Simulation summary

Calculations on InAl2Sb3 (space group I-4m2) with DFT (r2SCAN) yield a cell volume per atom of 31.3 Å³ per atom.